{"formula": "(100)-oriented KNaZn3O4 surface", "sg": "Cm", "xc": "DFT-r2SCAN", "surface energy [J m-2]": 0.7}